Simulation summary

[rVV10] CrFCl2 (#71), Br at the Cl position, 1 of 16 replaced: net μ_spin per cell = 0.000 μB, largest on-site spin moment = 2.451 μB
[hybrid DFT (HSE06)] Cu3V2O8 (#2), Zr at the vanadium position, 1 of 4 replaced (remark: doubtful: two programs disagree under PBEsol): net μ_spin per cell = 5 μB
[DFT (r2SCAN)] K2MnSe2 (#72), Zn at the Mn position, 1 of 6 replaced (remark: not the ground state): net μ_spin per cell = 25 μB, largest on-site spin moment = 4.426 μB
[DFT (r2SCAN)] RuTlF6 (#148), Ti at the Ru position, 1 of 4 replaced: net μ_spin per cell = 8 μB, largest on-site spin moment = 1.777 μB